Simulation summary

| formula | space group | system | theory | result |
|---|---|---|---|---|
| HfTa2C3 | P-3m1, trigonal | (10-10) face, 11.0 Å slab | DFT (PBE) | DOS near E_F (about ±0.2 eV) 0.293 states/eV per atom |
| GaAl2PAs2 | P3m1, trigonal | neutral As monovacancy (next to 4 Al), +1.5% biaxial strain in the (0001) plane of the ordered structure, 24-atom supercell | HSE06 hybrid DFT | computed highest occupied to lowest unoccupied eigenvalue gap 0.000 eV |